Calculated properties

rigid-ion Morse (force field) gives Sr4Al6O13 [I-43m] a Voigt–Reuss–Hill shear modulus of 19.55 GPa, a VRH Young's modulus of 54.12 GPa, a single-crystal elastic constant C11 of 103.5 GPa, a single-crystal elastic constant C12 of 65.23 GPa, a single-crystal elastic constant C44 of 19.83 GPa and a highest zone-center phonon frequency of the computed cell of 857.2 cm⁻¹.
PET-OMat-S (machine-learned potential) predicts that triclinic HgCd$_{2}$Zn$_{3}$S$_{6}$ [No. 1] has a Voigt–Reuss–Hill shear modulus of 23.04 GPa, a VRH Young's modulus of 61.15 GPa, a highest zone-center phonon frequency of the computed cell of 305.5 cm⁻¹, a formation energy referenced to the Cm phases of ZnHgS$_{2}$ and ZnCdS$_{2}$ of 0.459 meV atom⁻¹, a Poisson's ratio (Voigt–Reuss–Hill average) of 0.327 and a longitudinal sound velocity v$_{l}$ (polycrystalline) of 4.288 km s⁻¹.